r²SCAN+D4 predicts that FrLiAl<sub>4</sub>Sb<sub>2</sub>Te<sub>4</sub> in C2, no. 5 has an incompressibility of 27 GPa. r²SCAN+U gives Mg<sub>7</sub>Co<sub>2</sub>O<sub>9</sub> in I4/mmm, no. 139 an incompressibility of 173 GPa. r²SCAN+rVV10 gives BaMo<sub>3</sub>Te<sub>3</sub> in P6<sub>3</sub>/m, no. 176 an incompressibility of 56 GPa. r²SCAN predicts that Mg2Cu in P6222 has an incompressibility of 61 GPa. r²SCAN predicts that LiTa<sub>2</sub>N<sub>3</sub> in C2/m, no. 12 has an incompressibility of 258 GPa. r²SCAN predicts that TlCu<sub>4</sub>Au<sub>3</sub>O<sub>12</sub> in Im-3, no. 204 has an incompressibility of 193 GPa. r²SCAN+rVV10 gives Cs<sub>2</sub>Pd<sub>3</sub>Te<sub>4</sub> in Fmmm, no. 69 an incompressibility of 21 GPa. r²SCAN gives Pd<sub>3</sub>Pb<sub>3</sub>Bi<sub>4</sub> in Cmcm, no. 63 an incompressibility of 68 GPa. r²SCAN predicts that Si5As6O25 in R3 has an incompressibility of 75 GPa. GGA-PBEsol predicts that Pd in P-62m has an incompressibility of 191 GPa. In the lab, Pd (cubic, Fm-3m) shows a bulk modulus of 193.06 GPa (298 K). r²SCAN predicts that CmGa15As16 in I-43m has an incompressibility of 68 GPa. r²SCAN gives ScTiN<sub>2</sub> in Fd-3m, no. 227 an incompressibility of 255 GPa. GGA-PBEsol predicts that Ta<sub>2</sub>NiOs<sub>2</sub>Rh in Pmma, no. 51 has an incompressibility of 305 GPa. r²SCAN predicts that Nb<sub>31</sub>Se<sub>4</sub>S<sub>4</sub> in C2/m, no. 12 has an incompressibility of 102 GPa. GGA-PBEsol predicts that BaSc<sub>6</sub>Te<sub>8</sub> in P2/m, no. 10 has an incompressibility of 45 GPa. r²SCAN+rVV10 gives Na<sub>2</sub>Mo<sub>6</sub>Se<sub>3</sub>S<sub>3</sub> in P-3, no. 147 an incompressibility of 48 GPa. r²SCAN+rVV10 gives LiZn<sub>4</sub>Ga in P2<sub>1</sub>/m, no. 11 an incompressibility of 74 GPa. r²SCAN+rVV10 predicts that Li<sub>2</sub>MgCl<sub>4</sub> in Imma, no. 74 has an incompressibility of 34 GPa. r²SCAN predicts that La<sub>4</sub>Pt<sub>6</sub>O<sub>19</sub> in I23, no. 197 has an incompressibility of 138 GPa. r²SCAN predicts that GaTaF<sub>6</sub> in R-3, no. 148 has an incompressibility of 21 GPa. r²SCAN predicts that TiNbCoNiSi2 in Pmc21 has an incompressibility of 210 GPa. r²SCAN predicts that Hf7OsO16 in P1 has an incompressibility of 242 GPa. r²SCAN gives Hf5PdGe2 in Cmcm an incompressibility of 139 GPa. r²SCAN gives LaBiGa<sub>2</sub>O<sub>6</sub> in Cmc2<sub>1</sub>, no. 36 an incompressibility of 112 GPa. r²SCAN gives Ni3Ge5Si in P3m1 an incompressibility of 128 GPa. r²SCAN predicts that Mo<sub>3</sub>ReC<sub>2</sub> in P-6m2, no. 187 has an incompressibility of 336 GPa. r²SCAN+rVV10 gives CsRb2VSe3S in Pnma an incompressibility of 20 GPa. r²SCAN+rVV10 gives BaMg<sub>2</sub>Bi<sub>2</sub> in P-3m1, no. 164 an incompressibility of 37 GPa. r²SCAN predicts that NdMgNi4 in F-43m has an incompressibility of 126 GPa. r²SCAN predicts that Sc<sub>7</sub>W<sub>9</sub>C<sub>16</sub> in R-3m, no. 166 has an incompressibility of 286 GPa. r²SCAN+U gives YPa<sub>3</sub>V<sub>4</sub>WSi<sub>3</sub>O<sub>28</sub> in P1, no. 1 an incompressibility of 62 GPa. r²SCAN gives Rb2LiInF6 in Fm-3m an incompressibility of 47 GPa.